Calculated properties

| formula | space group | system | functional | result |
|---|---|---|---|---|
| ordered Sc0.75In0.25N | I4/mmm | - | hybrid DFT (HSE06) | calculated bandgap 1.62 eV |
| B4NP2Sb | P3m1 | - | DFT-PBEsol | DOS within ~0.2 eV of E_F 0.120 states/eV per atom |
| Ta-Pd compound TaPd | P4/nmm | +0.8% [100] uniaxial strain | hybrid DFT (HSE06) | cell volume per atom 16.4 Å³ per atom |
| ordered Cd0.75Zn0.25S | P-43m | P = 1.5 GPa | DFT-PBEsol | softest optical mode frequency at q = 0 (negative if unstable) 51.61 1/cm; lattice thermal conductivity (κ_xx + κ_yy + κ_zz)/3 at 300 K 9.135 W/m·K; isotropic average of the lattice thermal conductivity tensor at 300 K in the absence of isotopic disorder 9.546 W/m·K |
| AlCl2I | C2/m | - | rVV10 | softest optical mode frequency at q = 0 (negative if unstable) 36.11 1/cm |
| Zr-Ag-Au-Al compound Zr3AgAu5Al3 | Imm2 | - | DFT (LDA) | cell volume per atom 17.2 Å³ per atom |
| ordered GaP0.8Sb0.2 | R3m | P = 3 GPa | DFT (r2SCAN) | cell volume per atom 21.1 Å³ per atom |
| copper aluminum oxide CuAlO2 | R-3m | - | DFT-PBEsol | median ħω of optical transitions 6.583 eV |